{"compound": "La2PbSi2", "space_group": "Cmmm", "method": "DFT-r2SCAN", "calculated band gap [eV]": 0.00}
{"compound": "FeTaP", "space_group": "Pnma", "method": "r2SCAN+rVV10", "calculated band gap [eV]": 0.00}
{"compound": "Sn2TeS", "space_group": "P21/m", "method": "HSE06 with spin-orbit coupling", "calculated band gap [eV]": 0.70}
{"compound": "Mo2InLiO8", "space_group": "C2/c", "method": "DD-r2SCANH with spin-orbit coupling", "calculated band gap [eV]": 5.05}